According to r2SCAN+rVV10//rev-vdW-DF2, CH2CC on MnP-type RhSi(011), Si-terminated, in the b < a < c axis setting (remark: the same calculation in rev-vdW-DF2 missed its lab check) has a ΔE_form (ref. CH4(g) and H2(g)) of 5.06 eV.
According to rev-vdW-DF2, the reaction Rh(cod)Cp(g) + 1/2 CH3OH(g) → Rh(s) + cod(g) + CpH(g) + 1/2 HCHO(g) (cod: 1,5-cyclooctadiene) (remark: this method missed its lab check, putting depositions too far uphill) has a reaction energy (electronic) of 0.84 eV, a reaction Gibbs energy at 200 °C with all gaseous species at partial pressures of 1 bar of -0.14 eV, a reaction Gibbs energy at 300 °C with all gaseous species at partial pressures of 1 bar of -0.33 eV and a reaction Gibbs energy at 400 °C with all gaseous species at partial pressures of 1 bar of -0.52 eV.
According to LAK on r2SCAN geometries, a Ga atom (neighbours O at 1.87, 1.91, 2.01 and 2.17 Å; nearest metal Ga at 2.73 Å; 1.85 Å from the defect) with the most spin in its sphere at an O vacancy holding one H (charge 0; as H on metal; the missing O was bonded to 3 Ga and 1 Zn; nearest metals Ga at 1.6 Å, Ga at 1.9 Å, Ga at 2.3 Å, Zn at 2.7 Å and Ga at 3.4 Å) in gallium zinc oxide (amorphous, 5 Ga per 1 Zn) (remark: a learned potential made the glass; this form is never the stable one in HSE06) has a spin-up minus spin-down s-electron count in the atomic PAW sphere of 0.113 electrons, an atomic p spin population (PAW sphere) of 0.103 electrons and a l = 2 spin population in the atom's PAW augmentation sphere of 0.008 electrons.
At the r2SCAN level, interstitial Pt in alpha-quartz SiO2 (P3221) (charge 0) shows an average Bader charge of 2 Si atoms 3.0 Å from the defect center of 3.23 e, a Bader effective charge of an individual O atom at a distance of 3.2 Å from the defect center of -1.62 e, a Bader effective charge of an individual Si atom at a distance of 3.3 Å from the defect center of 3.23 e, a Bader effective charge of an individual O atom at a distance of 3.3 Å from the defect center of -1.60 e, an average Bader charge of 2 O atoms 3.4 Å from the defect center of -1.62 e and a Bader effective charge of an individual O atom at a distance of 3.6 Å from the defect center of -1.61 e.
According to r2SCAN, a Si dangling bond (backed by three C) near the interface of SiO2 on the polar faces of 4H-SiC (0.8 Å into the 4H-SiC from interface 1, the Si face, (0001), of 4H-SiC against SiO2, total charge 0, reaction: Si-Cl + H2O → Si-OH + HCl) (remark: one path at one site in one model; an end point may not be fully relaxed; not checked against measurements) has a reactant-state energy measured from the neutral passivated site and a gas-phase H2O molecule at infinite separation of -0.05 eV and an E(TS) w.r.t. isolated passivated site (q = 0) + gas-phase H2O of 1.47 eV.
At the RPBE + transition-state theory with r2SCAN vibrations level, complex of one Hf atom on an Si site and one Si vacancy in Hf2Si (I4/mcm) (remark: the same calculation in r2SCAN missed its lab check on diffusion in compounds; a lower path may exist) shows a log10 of the basal-plane defect diffusion coefficient in cm²/s at 300 °C of -47.2.
At the PBEsol level, a lone Ru adatom on an Cr-doped Ru(0001) surface (1/4 of top-layer sites substituted) (remark: functionals disagree on its spin; the added element's arrangement is assumed) shows a shortest distance to an Ru atom at the transition state of the lowest-barrier hop of 2.30 Å, an adatom z coordinate at the saddle point of the easiest hop, with the clean surface's topmost atom at z = 0 of 1.74 Å, an atoms-in-molecules (AIM) charge at the saddle point of the minimum-barrier hop of -0.17 e and a magnitude of the adatom's Hirshfeld spin moment at the transition state of the lowest-barrier hop of 0.10 Bohr magnetons.
At the r2SCAN+rVV10 level, Pb/1H-MoS2 free-standing monolayer with one S2 double vacancy, both S atoms of a column removed (one Pb atom) (remark: this method missed its lab check) shows a binding energy at the most stable site, relative to the free atom (positive = bound) of 3.05 eV, a transition-state energy relative to the isolated atom, for passage through the sheet of 1.49 eV, a ΔE at the most stable site vs. bulk Pb of 0.05 eV, an energy relative to bulk Pb at the transition state for passing through of 4.60 eV, a ΔE_min (ref. adatom on pristine sheet) of -1.94 eV and an energy at the through-sheet saddle point with respect to an adatom on the defect-free sheet of 2.61 eV.
At the ωB97X-D3(BJ) level, the transition state of the gas-phase protolysis Pt(MeCp)(CH3)3 + HN(CH3)2 → Pt(N(CH3)2)(MeCp)(CH3)2 + CH4 (singlet path) shows an absolute frequency of the imaginary mode of 1468 cm⁻¹ and a Hirshfeld charge of the first reactant fragment of 0.04 e.
According to r2SCAN+rVV10, mixed Cl/F-terminated Si(111), made from the one-Cl-per-top-Si-atom surface by replacing 7.8 Cl per nm² with F (1.15 nm² cell) (remark: from a provisional projection) has a mean F-Si ICOHP for added F bonded to 1 Si of -8.14 eV and a mean F-Si bond order (ICOBI) for added F bonded to 1 Si of 0.67.
According to r2SCAN+rVV10, t-BaTiO3(001) (space group P4mm) between Ni-terminated NiAl(001) electrodes in short circuit (16 cation planes thick, ending in TiO2 below and BaO above, CsCl-type NiAl strained to fit the film, abrupt single-domain model, polarized toward the top interface, at the interface that the polarization points away from) (remark: not checked against measurements) has an areal density of O(film)–Ni(electrode) contacts of 12.7 per nm², a smallest interatomic separation between film-side O and electrode-side Ni of 1.89 Å, a mean separation of film O and electrode Ni atoms in contact across the interface of 1.89 Å, an areal density of Ti(film)–Ni(electrode) contacts of 25.4 per nm², a smallest interatomic separation between film-side Ti and electrode-side Ni of 2.82 Å and a mean separation of film Ti and electrode Ni atoms in contact across the interface of 2.82 Å.
According to PBEsol on HSE06 geometries, the N-vacancy pair (N_O–V_O) in rutile GeO2 (charge +2, spin 1/2, about C2v symmetry, nucleus: Ge with 5 O at 1.85 to 1.87 Å and 1 N at 2.11 Å, 2.11 Å from the atom with the most spin) has an e²qQ/h of ⁷³Ge of 17.8 MHz and a Voronoi spin population of the atom of -0.005 electrons.
According to r2SCAN+rVV10, a surface Ti atom (bonded to 8 Si, and to F of the adsorbate; level with the adsorbate-free surface's top heavy atom) beside intact adsorbed hexafluoroacetylacetone (enol) on clean (001) face of TiSi2 in the C54 structure (coverage 0.64 per nm²) (remark: the thin slab distorts; the surface is metastable, as it has a lower form) has a shortest Ti–Si bond of 2.54 Å, a maximum bond distance r_max(Ti–Si) of 2.93 Å and a Ti–F bond length to the adsorbate of 2.26 Å.
At the r2SCAN with semicore states level, an O atom (bonded to 2 In and 1 Ga at 1.93 to 2.22 Å) in amorphous In-Ga-Zn-O (In:Ga:Zn = 5:1:3) (defect-free, quenched sample 3) (remark: such values missed their lab check; a learned potential made the glass) shows a ¹⁷O QCC (C_Q) of -3.36 MHz.
At the r2SCAN on rescaled PBEsol geometries level, an isolated 0.9 nm thick (111) slab of Pt (Fm-3m) (4 atomic layers) (remark: this method missed its lab check on elements' work functions) shows a workfunction ϕ of 5.76 eV.
At the r2SCAN-D4//ωB97X-D3(BJ) level, the gas-phase dissociative ionization e⁻ + NbO(NH2)3 → Nb(NH2)3 + O⁺ + 2 e⁻ (remark: not checked against measurements; a structure keeps a stray imaginary mode) shows a thermochemical threshold at 0 K of 21.73 eV.